Computed values

An In atom (bonded to 6 O; 3.68 Å from the defect) at interstitial H (charge -1; as H on metal; nearest metals In at 1.9 Å, In at 2.0 Å, In at 2.9 Å, In at 3.1 Å and In at 3.1 Å) in amorphous In2O3 was studied in r2SCAN (remark: such values missed their lab check, which had only other elements; a learned potential made the glass; usually not the lowest form at this charge), where its quadrupole coupling constant C_Q of ¹¹⁵In equals 206 MHz and its quadrupolar asymmetry equals 0.73.

V_O near the a-Al$_2$O$_3$/a-InGa$_3$Zn$_2$O$_8$ interface (0.3 angstroms inside the InGa$_3$Zn$_2$O$_8$ (amorphous) from interface 1) was studied in HSE06 (remark: one site in one model; a metastable level; the glass itself may hold the carrier; this method missed its lab check), where its +1/0 CTL referenced to the VBM of amorphous InGa$_3$Zn$_2$O$_8$ equals 2.14 eV.

Ca on C's site in 4H-SiC (P63mc) (4H polytype, hexagonal (h) C site, charge -1, 1 unpaired electron, Ca relaxed off the site, no free-carrier scattering, 1e20 defects/cm³, averaged over directions) was studied in r2SCAN + T-matrix and Boltzmann transport (remark: this method missed its lab check on dopants that give free carriers; the defect's scattering is probably a little low; leaves out scattering by the defect's spin or reorientation; rough, as an atom is too loosely held to be harmonic; its structure depends on the supercell's size), where its lattice thermal conductivity at 300 K with a boundary scattering length of 20 nm equals 21.4 W/(m·K), its lattice thermal conductivity at 300 K with a boundary scattering length of 100 nm equals 40.9 W/(m·K) and its lattice thermal conductivity at 300 K with a boundary scattering length of 1000 nm equals 71.3 W/(m·K).

the Σ13 (320)[001] symmetric tilt grain boundary in L12 Al3Sc was studied in RPBE (remark: not checked against measurements; a lower structure may exist; the cut leaves faces that lie above the crystal's plain ones), where its work of separation equals 2.21 J m⁻².

(cyclopentadienyl)tris(dimethylamido)hafnium adsorbed on a full inhibitor layer of benzotriazole (bound by benzotriazole → C6H4N3* + ½ H2; 4.7 per nm²) on bare Cu(111) (1.48 nm² cell) was studied in r2SCAN+rVV10 (remark: not checked against measurements), where its E$_{ads}$ of the molecule (negative = bound) equals -0.65 eV.

wurtzite GaN with Mg on 16.7% of the cation sites and Zr on 16.7% of the cation sites ((0001) film at 0% biaxial strain, one quasi-random Ga32Mg8Zr8N48 cell, single domain) was studied in LDA (remark: the same calculation in r2SCAN+rVV10 missed its lab check), where its clamped-film piezoelectric coefficient d$_{33}$,f along the film normal equals 8.19 pm/V.

Within ωB97M-V//ωB97X-D3(BJ), gaseous Pt(MeCp)Me3 (name: trimethyl(methylcyclopentadienyl)platinum) (remark: not checked against measurements) is found to have a VIE of 7.90 eV, an adiabatic ionization potential of 7.54 eV, an adiabatic electron affinity (AEA) for forming the rearranged anion of 0.23 eV and a VDE of the anion after isomerisation of 2.95 eV.

Within PBEsol, the Mo adatom on bcc Mo(321) (ideal cut) (remark: the same calculation in r2SCAN missed its lab check) is found to have an activation energy for migration along [-111] of 0.67 eV, a Q (E$_{form}$ + E$_{mig}$, diffusion ∥ [-111]) of 1.30 eV, a barrier height for migration crosswise to [-111] of 1.65 eV and an activation energy for diffusion perpendicular to [-111] (sum of formation and migration energies) of 2.28 eV.

Within r2SCAN, NiAs-type rhodium monotelluride (remark: not checked against measurements) is found to have a ħ²ω_p² (Drude, E ∥ a) of 27.0 eV² and a square of the intraband plasma energy along the c axis of 43.4 eV².

gaseous MoCl4(OEt)⁻ (triplet, anion of: tetrachloro(ethoxo)molybdenum) was studied in ωB97X-D3(BJ), where its Hirshfeld charge of the molybdenum atom equals 0.57 e, its Hirshfeld q$_{min}$(Cl) equals -0.40 e, its most positive stockholder (Hirshfeld) charge of any Cl atom equals -0.28 e, its Hirshfeld group charge q(OEt) equals -0.24 e, its Hirshfeld spin population on the Mo atom equals 1.64 and its lowest Hirshfeld spin population on a single Cl atom equals 0.05.

perovskite SrTiO3 with 1 Y for Ti and 1 Nb for Ti in 4 formula units (lowest arrangement found, stress-free, space group P1, pseudocubic axes a ≤ b ≤ c, single domain at 0 K and fixed strain) was studied in r2SCAN+rVV10 with PBEsol's Born charges and ε∞ (remark: this method missed its lab check; the cell is polar, so this may be a frozen ferroelectric's response; omits the quantum motion that keeps real SrTiO3 non-polar), where its c-axis large-signal dielectric constant κ for a ±1 MV/cm field swing equals 46.2, its polarization change ΔP from 0 to 1 MV/cm along the stiffer of the ±c directions equals 3.50 μC/cm2, its energy storage density at 1 MV/cm in the stiffer direction along the c axis equals 1.70 J/cm³, its field-induced polarization at 1 MV/cm along c (softer field polarity) equals 4.50 μC/cm2 and its energy storage density at 1 MV/cm in the softer direction along the c axis equals 2.41 J/cm³.

Within r2SCAN ΔSCF on r2SCAN+rVV10 geometries, a surface Si atom (bonded to Cl and 3 Si; 1.9 Å below the adsorbate-free surface's top heavy atom) beside reacted Zr(NMe2)4 (split into C6H18ClN3Zr (with Cl from the slab, with no bond to the surface) and C2H6N (on Si)) on Cl-terminated Si(100)-(2×1) (one Cl per dimer atom) (coverage 0.85 × 10¹⁴ cm⁻²) (remark: its lab check passed, but had no case like this; other products may be lower) is found to have an initial-state contribution to the substrate-referenced silicon 2p3/2 binding-energy shift of 0.74 eV.

Within r2SCAN+rVV10 with HSE06 band edges, Y on Cd's site in wurtzite CdSe (P63mc) (remark: a further charge may be stable; this method missed its lab check) is found to have a most positive thermodynamically stable charge state of 1 e and a lowest stable charge state q of 0.00 e.

O$_{i}$ in GaN (gallium(III) nitride) (Q = -1, S = 1/2, point group ~Cs) was studied in r2SCAN on HSE06 geometries (remark: this charge is never the stable one), where its net spin magnetization summed over all Ga sites equals 0.00 electrons, its net spin magnetization summed over all N sites equals 0.74 electrons and its net spin magnetization summed over all O sites equals 0.26 electrons.

Within r2SCAN, an O atom (bonded to 3 Ga and 1 Zn; 2.67 Å from the defect) at an O vacancy holding one H (charge -1; as H on metal; the missing O was bonded to 1 Ga and 3 Zn; nearest metals Ga at 1.6 Å, Zn at 1.6 Å, Ga at 2.0 Å, Ga at 3.2 Å and Ga at 3.3 Å) in amorphous 1:3:2 indium-gallium-zinc oxide (remark: such values missed their lab check; a learned potential made the glass; it may ionize in a larger cell; metals trap two of the electrons, and in HSE06 such forms are almost never as stable as charge +1) is found to have a ¹⁷O C_Q of -2.26 MHz and a quadrupolar asymmetry of 0.53.

the reaction OCHCHCO* → OCCHCO* + H* on Co(0001) was studied in optB88-vdW//rev-vdW-DF2 (remark: the same calculation in rev-vdW-DF2 missed its lab check), where its activation energy (E$_a$) relative to the adsorbed reactant state equals 0.36 eV and its saddle-point energy with respect to the gaseous reactant equals -1.66 eV.